Calculated properties

Q: What does DFT-HSE06 give for LaNb2Ru3 (space group P4/mmm) (under biaxial strain of +2.4% in the (100) plane, other dimensions fixed)?
A: The computed electronic band gap is 0.00 eV.